| Crystal | Space group | Case | Functional | Remark | Hole mass (harmonic mean over directions) [m_e] |
|---|---|---|---|---|---|
| C22H24S2 | P-1 | at 2 GPa | r2SCAN | doubtful | 2.302 |
| C6H9N3Te2 | P21 | - | TASK | doubtful | 5.296 |
| NaBaHgBi | F-43m | (111) plane strained biaxially by +1.5%, remaining dimensions unchanged | r2SCAN | doubtful | 1.117 |
| C6H5N3OSe | P21 | pressure: 6 GPa | LDA | - | 3.508 |
| WOBr2I2 | P1 | - | LDA | doubtful | 1.240 |
| AgAs2BiSe6 | - | freestanding sheet | AM05 | - | 0.261 |
| CaB2O3F2 | P31m | on the lattice of SrB2O3F2 | r2SCAN | doubtful | 1.741 |
| C8H18N2Se4 | C2/m | same cell size and shape as C8H18N2S4 | r²SCAN+rVV10 | - | 2.926 |